* ordered Cd₀.₄Hg₀.₄Zn₀.₂S in R3m, under biaxial strain of +1.5% in the (0001) plane, other dimensions fixed: HSE06 hybrid DFT computed direct gap Eg,dir 1.122 eV, E_strained − E_unstrained 4.604 meV atom⁻¹, average in-plane stress (tensile positive) 1.946 GPa
* scheelite HfGeO₄: DD-r²SCANH+SOC computed direct gap Eg,dir 7.380 eV
* GaAlBP₃ in P3m1: r2SCAN meta-GGA computed direct gap Eg,dir 1.386 eV
* CaPbO₃ in R3̄, at the lattice parameters of CaSnO₃: HSE06 hybrid DFT computed direct gap Eg,dir 3.681 eV